Simulation summary

[SevenNet-l3i5 (machine-learned potential)] Sn₄CuInNi₂ (P3̄m1, trigonal), in the unit cell of Ni₂PdCuSn₄: arithmetic mean of the Voigt and Reuss shear moduli = 22.03 GPa, Hill-averaged Young's modulus = 62.23 GPa, C11 = 141.9 GPa, C12 = 109.3 GPa, C13 = 106.0 GPa, C33 = 138.1 GPa